Simulation summary

* Ga<sub>2</sub>O<sub>3</sub> with an amorphous structure, Ga atom (bonded to 5 O; 3.81 Å from the defect) at an O vacancy (charge 0; the missing O was bonded to 3 Ga; nearest metals Ga at 1.6 Å, Ga at 1.7 Å, Ga at 1.8 Å, Ga at 3.2 Å and Ga at 3.4 Å): LAK on r²SCAN geometries (remark: such values missed their lab check; a learned potential made the glass) ⁷¹Ga quadrupole coupling C_Q (eQV_zz/h) -17.1 MHz
* LiF (100), ligand transfer F* + AlF(CH3)2 → CH3* + AlF2(CH3), which hands CH3 to a top Li atom (originally bonded to 5 F), 1.18 nm² surface cell: rev-vdW-DF2//r²SCAN+rVV10 (remark: not checked against measurements) E<sub>ads</sub> before reaction (negative = bound) -1.30 eV, energy change of reaction, separated reactants to products after desorption 1.62 eV
* α-quartz SiO2(10-10) with 7.6 vicinal silanols per nm², ordered monolayer of the aminosilane C22H49NSi (O-H* + R-SiMe2(NMe2) → O-SiMe2R* + HNMe2, R = octadecyl), 2.55 molecules per nm², 2 per cell: rev-vdW-DF2 (remark: this kind of calculation missed its lab check; such tilts were far too large) average tail tilt angle from the surface normal 62 deg
* amorphous Y2O3, reaction Y-O + HBr → Y-Br + H-O of one molecule with one Y-O bond, at one 2.45 Å bond picked as typical, with the attacked Y bonded to 7 O, and the leaving O to 4 Y at angles of 88°, 91° and 141° to the bond, in the product: r²SCAN+rVV10 (remark: a learned potential made the glass; other bonds change too; the molecule falls apart with no barrier; the attacked bond doesn't fully break) leaving-group distance d(Y–O_lg) at the attacked Y 2.64 angstrom, Y–Br distance (attacked atom to the molecule's Br) 2.95 angstrom, distance between the Br of the molecule and the transferred H 2.87 angstrom, interatomic distance between the departing O and the migrating H 0.99 angstrom
* amorphous In-Ga-Zn oxide (In:Ga:Zn = 1:2:1), O atom (bonded to 1 In and 2 Ga; 3.57 Å from the defect) at an O vacancy holding one H (charge -1; as H on metal; the missing O was bonded to 1 In, 1 Ga and 1 Zn; nearest metals In at 1.6 Å, Zn at 1.9 Å, Ga at 2.1 Å, Ga at 3.1 Å and Ga at 3.3 Å): DFT-r2SCAN (remark: such values missed their lab check; a learned potential made the glass; it may ionize in a larger cell; metals trap two of the electrons, and in HSE06 such forms are almost never as stable as charge +1; includes a lasting rearrangement of the glass) ¹⁷O C_Q 4.95 MHz, electric field gradient asymmetry parameter 0.10
* the aqueous oxidation of the Ge-Sn bond of Ge(OH)3-SnH3 (a cluster model of GeSn) by peracetic acid, 3 further explicit waters, etchant at 1 mol/L, an alternative to the lowest path found, multistep oxidation: r²SCAN-D4/SMD//B3LYP-D4 (remark: this method missed its lab check) overall free-energy barrier ΔG‡ (25 °C, largest climb from the reactants or any earlier minimum) 81.4 kJ/mol
* cubic scandium oxide (space group Ia-3), substitutional N on the O site, total spin moment of 1 μB in the +4 charge state and 2 μB in the +3 charge state, with a metastable structure in the +3 charge state: HISS (remark: it has rearranged away from the named sites; one charge is never the lowest (negative U); a lower electronic state was found; such values missed their lab check) PL FWHM (0 K, electron capture, initial charge +4) 0.57 eV, FWHM at 0 K of the luminescence from hole capture by a centre of charge +3 0.59 eV
* bare TiN(100), C atom (bonded to H and 2 C; one of 3 alike) of intact adsorbed Pt(MeCp)Me3, coverage 0.86 per nm²: RPBE ΔSCF on r²SCAN+rVV10 geometries (remark: not checked against measurements; partly dissociated, with a bond stretched by over 18%) core-level C 1s binding-energy shift (relative to C bonded to H, 2 C and Pt in gaseous Pt(MeCp)Me3, a mean over 3 such atoms, after adding the adsorbate-free surface's work function) -2.97 eV